{"compound": "(201) Th₅Rh₂ surface", "space_group": "C2/c", "method": "r2SCAN meta-GGA", "surface energy σ [J m-2]": 1.2}
{"compound": "ordered Ba₀.₂₅Sr₀.₇₅O", "space_group": "Pm3̄m", "method": "r²SCAN, without spin-orbit coupling, over all directions", "CBM effective mass [m0]": 0.52}